harmonic transition-state theory on RPBE//rev-vdW-DF2 gives the reaction Ru(cod)(CO)* → Ru(cod)* + CO* on Ru(0001) (cod: 1,5-cyclooctadiene) (remark: an earlier saddle may be higher) a log10(kf/s⁻¹) at 200 °C of 7.8, a log10(kf/s⁻¹) at 300 °C of 8.7, a log10(kf/s⁻¹) at 400 °C of 9.3 and a base-10 logarithm of the per-site reverse rate constant in s⁻¹ at 300 °C and unit coverages of 8.5.
harmonic transition-state theory on RPBE//rev-vdW-DF2 gives the reaction Mo(CH2CHCH2)Cp(CO)2* → Mo(CH2CHCH2)(CO)2* + (Cp)* on Mo(110) precovered with 1.7 CH2CHCH2 per nm² (1.75 nm² cell) (remark: an adsorbed state may be short-lived; a lower path may have been missed; only an estimate, as no saddle converged; may be too fast, as any rise to the separated fragments isn't counted; DFT didn't follow the whole path) a log10(kf/s⁻¹) at 200 °C of -13.5, a log10(kf/s⁻¹) at 300 °C of -8.6 and a log10(kf/s⁻¹) at 400 °C of -5.2.
harmonic transition-state theory on RPBE//rev-vdW-DF2 gives the elementary step *HF → *F + *H on the Si-terminated tetragonal MoSi₂(112) surface (remark: the surface itself rearranges) a log10(kf/s⁻¹) at 200 °C of 7.5, a log10(kf/s⁻¹) at 300 °C of 8.2, a log10(kf/s⁻¹) at 400 °C of 8.6, a base-10 logarithm of the per-site reverse rate constant in s⁻¹ at 300 °C and unit coverages of -7.4 and a log10 of the reactive sticking probability at 300 °C of -5.0.
harmonic transition-state theory on r2SCAN+rVV10//rev-vdW-DF2 predicts that the reaction cyclo[C(CH2CH3)CH2CH2CH2CH]* → cyclo[C(CH2CH3)CH2CH2CHCH]* + H* on Rh(211) (remark: the same calculation in rev-vdW-DF2 missed its lab check on barriers; the slab's lower magnetic state isn't used) has a log10(kf/s⁻¹) at 200 °C of 11.0, a log10(kf/s⁻¹) at 300 °C of 11.4, a log10(kf/s⁻¹) at 400 °C of 11.7, a base-10 logarithm of the per-site reverse rate constant in s⁻¹ at 300 °C and unit coverages of 6.5 and a log10 of the reactive sticking probability at 300 °C of 0.0.
harmonic transition-state theory on optB88-vdW//rev-vdW-DF2 gives the surface reaction SiCl₂N(CH₃)₂_ads → N(CH₃)₂_ads + SiCl₂_ads on NbSi₂(10-12), Si termination (remark: the same calculation in rev-vdW-DF2 missed its lab check on barriers) a log10(kf/s⁻¹) at 200 °C of 7.8, a log10(kf/s⁻¹) at 300 °C of 8.9, a log10(kf/s⁻¹) at 400 °C of 9.6 and a base-10 logarithm of the per-site reverse rate constant in s⁻¹ at 300 °C and unit coverages of 9.6.
harmonic transition-state theory on RPBE//rev-vdW-DF2 gives the reaction Al(CH3)ClI* → AlClI* + CH3* on Al/Sc-terminated Al3Sc(111) a log10(kf/s⁻¹) at 200 °C of 1.4, a log10(kf/s⁻¹) at 300 °C of 3.3, a log10(kf/s⁻¹) at 400 °C of 4.6, a base-10 logarithm of the per-site reverse rate constant in s⁻¹ at 300 °C and unit coverages of 7.4 and a log10 of the reactive sticking probability at 300 °C of -5.2.
harmonic transition-state theory on optB88-vdW//rev-vdW-DF2 gives the reaction AlH2(Cp)* → AlH2* + (Cp)* on Al/Ni-terminated NiAl(110) (remark: the same calculation in rev-vdW-DF2 missed its lab check on barriers; no saddle was found on the path) a log10(kf/s⁻¹) at 200 °C of 6.2, a log10(kf/s⁻¹) at 300 °C of 7.4, a log10(kf/s⁻¹) at 400 °C of 8.2, a base-10 logarithm of the per-site reverse rate constant in s⁻¹ at 300 °C and unit coverages of 11.2 and a log10 of the reactive sticking probability at 300 °C of 0.0.
harmonic transition-state theory on RPBE//rev-vdW-DF2 predicts that the surface reaction COH(ads) → OH(ads) + C(ads) on Ni-terminated δ-Ni₂Si(100) (indexed with b < a < c) has a log10(kf/s⁻¹) at 200 °C of 0.5, a log10(kf/s⁻¹) at 300 °C of 2.7, a log10(kf/s⁻¹) at 400 °C of 4.2 and a base-10 logarithm of the per-site reverse rate constant in s⁻¹ at 300 °C and unit coverages of 1.1.
harmonic transition-state theory on r2SCAN+rVV10//rev-vdW-DF2 gives the splitting of the adsorbed amidinate complex Ni(CH₃NC(CH₃)NCH₂)(Me-amd) into Ni(Me-amd) and CH₃NC(CH₃)NCH₂ adsorbates on NiSi(111) terminated by nickel and silicon (Me-amd: N,N'-dimethylacetamidinate) (remark: the same calculation in rev-vdW-DF2 missed its lab check on barriers; the barrier may be far too high, as the path may not begin at the reactant's lowest pose) a log10(kf/s⁻¹) at 200 °C of 1.8, a log10(kf/s⁻¹) at 300 °C of 3.9, a log10(kf/s⁻¹) at 400 °C of 5.4 and a base-10 logarithm of the per-site reverse rate constant in s⁻¹ at 300 °C and unit coverages of 1.2.
harmonic transition-state theory on rev-vdW-DF2 gives bond cleavage in Mo(NH₂)(PF₃)₃* yielding Mo(NH)(PF₃)₃* and H* on the Mo/N-terminated (001) facet of β-phase Mo₂N (remark: this method missed its lab check on barriers) a log10(kf/s⁻¹) at 200 °C of -1.4, a log10(kf/s⁻¹) at 300 °C of 1.1, a log10(kf/s⁻¹) at 400 °C of 2.9 and a base-10 logarithm of the per-site reverse rate constant in s⁻¹ at 300 °C and unit coverages of 2.6.
harmonic transition-state theory on r2SCAN+rVV10//rev-vdW-DF2 predicts that the reaction Ir(EtCp)(chd)* → Ir(EtCp)* + chd* on Ir(111) (chd: 1,3-cyclohexadiene) (remark: the same calculation in rev-vdW-DF2 missed its lab check on barriers; the path may rise further; only an estimate, as no saddle converged) has a log10(kf/s⁻¹) at 200 °C of 6.7, a log10(kf/s⁻¹) at 300 °C of 7.9, a log10(kf/s⁻¹) at 400 °C of 8.7, a base-10 logarithm of the per-site reverse rate constant in s⁻¹ at 300 °C and unit coverages of -21.5 and a log10 of the reactive sticking probability at 300 °C of 0.0.
harmonic transition-state theory on rev-vdW-DF2 gives the reaction Ti(N(CH3)2)2Cl2* + Al(CH3)3* → Ti(N(CH3)2)2Cl* + Al(CH3)3Cl* on Al-terminated Al3Ti(110) (remark: this method missed its lab check on barriers; only an estimate, as no saddle converged) a log10 of the forward rate coefficient in s⁻¹ per surface site at 200 °C, for unit coverages of the reactants of 7.6, a log10 of the forward rate coefficient in s⁻¹ per surface site at 300 °C, for unit coverages of the reactants of 9.2, a log10 of the forward rate coefficient in s⁻¹ per surface site at 400 °C, for unit coverages of the reactants of 10.2 and a base-10 logarithm of the per-site reverse rate constant in s⁻¹ at 300 °C and unit coverages of 10.2.
harmonic transition-state theory on optB88-vdW//rev-vdW-DF2 predicts that Si₂H₆* dissociation to SiH₃SiH₂* and H* on CH₃CH(CH₃)O-precovered (4.4 nm⁻²), Si-terminated C54-TiSi₂(111) (1.36 nm² surface supercell) (remark: the same calculation in rev-vdW-DF2 missed its lab check on clean surfaces' barriers; the surface itself rearranges; the layer rearranges into a lower form than its reference; an adsorbed state may be short-lived; the layer has a lower arrangement that the search missed; counts from the reactant's rearranged layer; the top may be too high, as its layer is in a higher form than the reactant's; the search may have missed a lower arrangement of the layer; the barrier may be far too high, as the top wasn't joined to the reactant; no saddle, as the path falls straight to the products; further bonds break past the saddle) has a log10(kf/s⁻¹) at 200 °C of -4.0, a log10(kf/s⁻¹) at 300 °C of -1.8 and a log10(kf/s⁻¹) at 400 °C of -0.2.
harmonic transition-state theory on rev-vdW-DF2 predicts that Ta(NH)Br₄* + H* → Ta(NH)Br₃* + HBr* on the N-terminated ε-TaN(10-11) surface (remark: this method missed its lab check on barriers; only an estimate, as no saddle converged) has a log10 of the forward rate coefficient in s⁻¹ per surface site at 200 °C, for unit coverages of the reactants of -4.6, a log10 of the forward rate coefficient in s⁻¹ per surface site at 300 °C, for unit coverages of the reactants of -1.6, a log10 of the forward rate coefficient in s⁻¹ per surface site at 400 °C, for unit coverages of the reactants of 0.5 and a base-10 logarithm of the per-site reverse rate constant in s⁻¹ at 300 °C and unit coverages of 11.3.
harmonic transition-state theory on r2SCAN+rVV10//rev-vdW-DF2 gives SiI₃OH* → SiI₂OH* + I* on the Si-terminated tetragonal WSi₂(112) surface (remark: the same calculation in rev-vdW-DF2 missed its lab check on barriers) a log10(kf/s⁻¹) at 200 °C of 9.8, a log10(kf/s⁻¹) at 300 °C of 10.4, a log10(kf/s⁻¹) at 400 °C of 10.8, a base-10 logarithm of the per-site reverse rate constant in s⁻¹ at 300 °C and unit coverages of -5.7 and a log10 of the reactive sticking probability at 300 °C of -0.5.
harmonic transition-state theory on rev-vdW-DF2 gives the reaction SiH3SiH2* → SiH3* + SiH2* on Si-terminated MnP-type RhSi(011) (axes b < a < c) (remark: this method missed its lab check on barriers; an adsorbate has partly split; the saddle has no imaginary mode on a rigid slab; the saddle is mainly another motion than the bond's breaking) a log10(kf/s⁻¹) at 200 °C of 8.2, a log10(kf/s⁻¹) at 300 °C of 9.0 and a log10(kf/s⁻¹) at 400 °C of 9.6.